non-SCC DFTB (tight binding) predicts that low quartz (SiO₂) (biaxially strained by -0.8% in the (0001) plane) has an energy relative to the unstrained cell of 0.381 meV/atom and a mean in-plane stress, positive in tension of -0.628 GPa.
PBEsol gives ZrTiO4 (Pmma) (-4.5% biaxial strain in the (001) plane, other dimensions held) an energy relative to the unstrained cell of 84.98 meV/atom and a mean in-plane stress, positive in tension of -25.88 GPa.
r2SCAN gives Hf1 O8 Si2 Sn1 (C2) a calculated band gap of 4.00 eV.
PBEsol predicts that Nb1 V1 (P2₁/m) (remark: without LO-TO splitting) has a highest zone-center phonon frequency of 242 cm⁻¹.
revTPSS gives Bi1 Sb1 Se4 Sn1 (R3m) ([0001] axis strained by +2%, remaining dimensions unchanged) a density of states within about 0.2 eV of the Fermi level of 0.419 states/eV per atom.
SCAN predicts that Nb1 O6 Rb2 Ta1 (Pm) (lattice fixed to that of K₂TaNbO₆) has a calculated band gap of 2.29 eV.
r2SCAN predicts that Cu1 Li1 Na2 Se2 (P-6m2) (biaxially strained by -1% in the (0001) plane) has a volume of 19.7 Å³ per atom.
MACE-MPA-0 (machine-learned potential) gives BaAg2ZrTe4 (Cmm2) (at 4 GPa) (remark: doubtful: it relaxed to a cell whose proportions differ from the given one's by over 8%; without LO-TO splitting) a highest zone-center phonon frequency of 238 cm⁻¹.
r2SCAN gives In5 N2 P3 (Cm) (biaxially strained by -3% in the (11-20) plane) a longest distance from P to its first shell of neighbours of 2.503 Å and a strain normal to the (11-20) plane of 2.624 %.
PBE gives Bi1 Na6 Sb1 (P-6m2) (uniaxially strained by +0.5% along [1-100]) a lowest optical phonon at the zone centre (negative if imaginary) of 37.02 cm⁻¹.
SevenNet-0 (machine-learned potential) gives Au1 Ga1 O4 Sr2 (P4/mmm) a lowest optical phonon at the zone centre (negative if imaginary) of -61.72 cm⁻¹.
WC gives Mn2 S1 Se1 (P3m1) (biaxially strained by +1.6% in the (10-10) plane) (remark: not the ground state) a net magnetic moment of 2.46 μB per atom.